Simulation summary

When zirconium-site yttrium (YZr) in HfZrO4 (hafnium zirconium oxide) (space group Pc) (M_tot = 1 μ_B at q = 0, M_tot = 0 μ_B at q = -1) is calculated with HSE06 (remark: the same atoms are lower as another defect; such barriers missed their lab check, and real ones can be far lower), the classical activation energy for electron capture at charge 0, from the CC diagram is 1.97 eV. When La/Mo co-substituted Pca2₁ Hf0.5Zr0.5O2 (La on 12.5% of cation sites, Mo on 6.25% of cation sites) (unstressed, disorder represented by a single Hf13Zr13La4Mo2O64 quasirandom cell) is calculated with r2SCAN+rVV10 (remark: not checked against measurements), the unit-cell dimension a is 5.339 Å, the unit-cell dimension along the b axis is 5.125 Å and the unit-cell parameter c is 5.143 Å. We ran HISS on an O vacancy with added F near the Al2O3/In-terminated InP(001) interface (0.1 Å into the amorphous Al2O3 from interface 1, the upper cation-terminated (001) face of InP against Al2O3) (remark: one site in one model; one charge is only metastable; includes a wider rearrangement of the stack; the same calculation in HSE06 missed its lab check) and found that its +1/0 trap level above the InP valence band edge is 2.00 eV and its 0/-1 trap level above the InP valence band edge is 2.12 eV. We ran r2SCAN+rVV10 on wurtzite Al0.75Sc0.25N alloyed with Mg and Zr at 4.17% and 4.17% of the cation sites, respectively (zero external stress, single Al32Sc12Zr2Mg2N48 SQS cell, concerted ferroelectric switching via layered hexagonal geometry) (remark: not checked against measurements) and found that its polarisation switching barrier is 89.3 meV per formula unit, its energy difference between the reversed and initial states at fixed dopant positions is 11.9 meV per formula unit and its spontaneous polarization P_s (half the switched charge along c) is 111.3 μC/cm². When an O atom (bonded to 1 Si at 1.61 Å, 1 Zn at 1.97 Å and 1 In at 2.37 Å; 5.7 Å from the defect's centre; 0.1 Å into the amorphous SiO2 from the interface) at an O vacancy with added H (charge +1; 1.0 Å into the amorphous InGaZnO4 from the interface) in a stack of amorphous SiO2 on an amorphous InGaZnO4 substrate (structural model 2) is calculated with PBEsol ΔSCF on HSE06 geometries (remark: atoms' shifts narrowly missed their lab check; one small model of the interface; includes a wider rearrangement of the stack; includes this model's interface dipole), the O 1s binding energy shift relative to the average inside the defect-free amorphous InGaZnO4 is 0.42 eV, the O 1s ΔBE (initial-state part, ref. mean BE inside a-InGaZnO4 without the defect) is -0.33 eV and the final-state contribution to the O 1s core-level shift relative to the mean line inside defect-free amorphous InGaZnO4 is 0.75 eV. When solid Fe(C11H16N)2 (molecular crystal, space group P21212, 2 formula units per primitive cell) is calculated with rev-vdW-DF2 (remark: this method missed its lab check on differences between like compounds), the ΔZPE of sublimation is -1.9 kJ/mol. When γ-InSe (R3m) doped with As on 6.25% of the Se sites (1.1×10²¹ cm⁻³) (no SOC, bulk layered, periodic neutral dopants at the undoped r2SCAN+rVV10 lattice constants, 3m site beside 3 In, lower half of the layer in z) is calculated with HSE06 on r2SCAN+rVV10 geometries (remark: not checked against measurements; another form is close in energy, and other methods may prefer it), the distance of E_F below the VB edge (undoped host, equal number of holes, jellium countercharge) is 0.509 eV. When the gas-phase ion-pair formation e⁻ + guan → (CH3)2CHNCNCH(CH3)2⁻ + NMe2⁺ (rearranged) + e⁻ (parent molecule: the neutral radical of the N,N'-diisopropyl-2-dimethylamidoguanidinato ligand) is calculated with r2SCAN-D4//ωB97X-D3(BJ) (remark: not checked against measurements), the 0 K thermochemical threshold energy is 6.94 eV.